Calculated properties

Crystal & System & Theory & Remark & Bader charge of Cu (ground state) [e] & Bader charge of Cu (with the core hole, counting its charge) [e] \\
\hline
bare Cu(111) surface & surface Cu atom (bonded to 9 Cu, and to Ge of the adsorbate; level with the adsorbate-free surface's top heavy atom) beside the adsorbed product of the step GeH4 → GeH3* + H*, adsorbed at a surface density of 1.14 × 10¹⁴ per cm² & r2SCAN on r2SCAN+rVV10 geometries & the product may have lower forms & -0.04 & 0.47 \\